non-crystalline SiO2 with 4.1 surface OH groups per square nanometer, reaction O-H* + Hf(NEtMe)4 → O-Hf(NEtMe)3* + HNEtMe (Hf(NEtMe)4 = tetrakis(ethylmethylamido)hafnium) at a full inhibitor layer of (dimethylamino)trimethylsilane (bound by SiMe3(NMe2) + H* → SiC3H9* + C2H7N; 2.8 per nm²), less one molecule per cell,, 1.45 nm² cell, gas at 10 Pa; transition-state theory on optB88-vdW//r2SCAN+rVV10 (remark: not checked against measurements; from a constrained structure, not a true saddle; one patch of a glass that a learned potential made; the slab has a lower form; with estimated vibrations); Ea(from adsorbed state, 250 °C) in the Arrhenius rate law: 0.42 eV; log10[k(250 °C)/s⁻¹] for the adsorbed precursor state reacting: 4.6; log10 of the backward rate constant (s⁻¹) at 250 °C: -0.9; log10 of the reactive sticking coefficient at 250 °C: -5.4